Within HSE06, Ti on Y's site in cubic Y2O3 in Ia-3 (charge 0, spin 1/2, on the Y site with 6 O at a mean 2.28 Å, about S6 symmetry, nucleus: Y with 6 O at 2.25 to 2.32 Å, 3.46 Å from the atom with the most spin, mean of 6 alike) (remark: hardly checked against measurements for such a metal; the isotropic part lacks core polarization) is found to have an A_iso(⁸⁹Y) of -1.09 MHz and an axial component b of the ⁸⁹Y hyperfine tensor (where A∥ = a + 2b) of -0.10 MHz.